Calculated properties

## Ga2SeSTe in Cc
DFT (r2SCAN) results
electron effective mass: 0.41 electron masses